Simulation summary

MeCHO adsorbed on amorphous SiO2 with 4.1 F per nm², coverage 0.69 per nm², intact by rev-vdW-DF2//r²SCAN+rVV10 (remark: not checked against measurements; one small patch, and a learned potential made the glass; the surface is metastable, as it has a lower form; at best metastable, as a reacted form is lower in r2SCAN+rVV10) → ΔE$_{ads}$ (negative means binding) -0.42 eV
BH$_{3}$ precursor or reactant on a fluorinated α-Al$_{2}$O$_{3}$(0001) surface with 15.3 bridging fluorine atoms per nm², molecular adsorption, coverage 0.73 nm⁻² by r²SCAN+rVV10 (remark: not checked against measurements; counts from the monomer, though the vapour can be largely dimers) → ΔE$_{ads}$ (negative means binding) -0.21 eV